Hf5TaOs4 (No. 123), compare: mixture; LDA against the same mixture relaxed again; formation energy with respect to competing phases (LDA): 25 meV atom⁻¹
SbSe2 (No. 12), compare: mixture; LDA against the same mixture relaxed again; formation energy with respect to competing phases (LDA): 5 meV atom⁻¹
K5Te3 (No. 87), compare: mixture; LDA against the same mixture relaxed again; formation energy with respect to competing phases (LDA): -21 meV atom⁻¹
WAl4 (No. 8), compare: mixture; LDA against the same mixture relaxed again; formation energy with respect to competing phases (LDA): 16 meV atom⁻¹